r2SCAN on HSE06 geometries predicts that a nearest-neighbor Y$_\text{Al}$–V$_\text{N}$ pair in wurtzite AlN (No. 186) (charge -1, spin 1, about Cs symmetry, nucleus: N with 4 Al at 1.88 to 1.91 Å, 4.2 Å from the atom with the most spin, mean of 2 alike) (remark: the ground state is unsure; in a test radical the isotropic part was over 25% off the all-electron value) has an a$_{iso}$(¹⁴N) of 6.92 MHz and a dipolar hyperfine coupling T of ¹⁴N (A∥ = A$_{iso}$ + 2T) of 0.82 MHz.